KBr2F [No. 187] by DD-r²SCANH with spin-orbit coupling -> calculated bandgap 4.46 eV
Pt3Sn/Ru(0001) surface (T = 150 °C) by RPBE adsorption energies and vibrations in a desorption rate by detailed balance -> desorption temperature T_des 146 K
KNaN6 [No. 12] by r²SCAN+rVV10 -> ΔHf -0.17 eV/atom
Nd4O4Se3 [No. 38], (100) face by r²SCAN -> E_surf 0.96 J/m²
Li3LuI6 [C2], Te on I's site by r²SCAN+rVV10 -> RT luminescence bandwidth 0.51 eV, total Huang-Rhys (HR) factor of the defect centre 40.0
AuPd5Hf2 [No. 123] by r²SCAN -> cell volume per atom 16.2 Å^3/atom
Nb3Ti2Ge3 [No. 63] by r²SCAN -> cell volume per atom 16.3 Å^3/atom
CuGaS2 (dopant: Be, doping density: 10^19.3/cm³, growth: 925 °C at anion share 1 and Cu share 1) by our DFT code (r²SCAN) -> acceptor ionization energy 0.0851 eV, supersaturation Δμ -0.485 eV
PdMgAs [No. 62] by PBE -> net magnetic moment μ 0.00 μB per atom
HgPtSrBa [No. 216] by r²SCAN -> ΔHf -0.62 eV/atom
Li3CsO2 [No. 12] by r²SCAN -> ΔHf -1.68 eV/atom
GdNaCs4O4 [No. 18] by r²SCAN -> ΔHf -1.81 eV/atom
WC on 2.3 nm HfO2 and 0.7 nm SiO2, oxygen plane with 3 N by drift-diffusion with the PBEsol/HSE06 barrier -> gate voltage at threshold 0.122 V
Re4ZrLa [No. 164] by PBE -> density ρ 14.37 g/cm^3, decomposition energy (negative if stable) 115 meV atom⁻¹, E_coh per atom 7.06 eV/atom, total DOS at the Fermi energy 1.02 per eV per atom
La3InO6 [R-3] by r²SCAN -> density ρ 6.17 g/cm^3, E_coh per atom 6.33 eV/atom
ScNaGe2O6 pyroxene by r²SCAN -> ΔHf -2.43 eV/atom
Al5Ni2Zr [No. 139], hydrogen interstitial defect by r²SCAN -> binding energy Eb of one inserted H atom -0.56 eV, V(host + one H atom) − V(host) 2.5 Å³, change in total magnetic moment of the cell on adding one H atom 0.00 μ_B
lithium orthomolybdate [No. 14] by PBEsol -> density ρ 3.12 g/cm^3 [experiment: Li2MoO4 (R-3): density 3.03 g/cm³ (single crystal)]
W3Mg2Cs2O12 [No. 198] by r²SCAN+rVV10 -> ΔHf -2.58 eV/atom
ZnK2O2 [No. 72] by r²SCAN -> density ρ 3.49 g/cm^3, decomposition energy (negative if stable) -18 meV atom⁻¹, E_coh per atom 3.25 eV/atom [experiment: density 3.36 g/cm³ (single crystal, directly measured, not X-ray)]
HS–Si–O–Si–NH2 dimers at +0.5% strain by VASP (PBE, half hole) -> ΔBE(Si 2p, left atom) 1.51 eV, ΔEB(Si 2p) of the right atom 1.27 eV
SnCuY [No. 194] by r²SCAN -> ΔHf -0.63 eV/atom
AlNa3Br6 [No. 148] by r²SCAN+rVV10 -> cell volume per atom 27.0 Å^3/atom
lithium zinc orthogermanate [No. 82] by HSE06 -> calculated bandgap 5.03 eV
NC–Si(O)–O–Si–H dimers by VASP (PBE, half hole) -> ΔEB(Si 2p) of the right atom 1.04 eV
Rh2SmB2C [No. 139] by r²SCAN -> ΔHf -0.68 eV/atom
TiVRe2 [Fm-3m], (110) surface by r²SCAN+rVV10 -> E_surf 3.61 J/m²
Mg2ZnCl6 [P-31m] by r²SCAN -> cell volume per atom 22.9 Å^3/atom
LiRaAl4O6N [P63mc] by r²SCAN -> hydrogenic donor binding energy 54.38 meV, effective Bohr radius of a hydrogenic donor 11.5 Å, effective static dielectric constant seen by a point charge 11.7
CsSiN2H [C2/c], (010) surface by r²SCAN+rVV10 -> E_surf 0.19 J/m²
Ca3Si4 [No. 71], (010) face by r²SCAN -> E_surf 0.58 J/m²
LaHfN2 [R-3m], (10-14) surface by RPBE -> Ead of O using RPBE -1.24 eV, RPBE adsorption energy of CH3 0.48 eV, RPBE ΔΔE_ads (O − CH3) -1.72 eV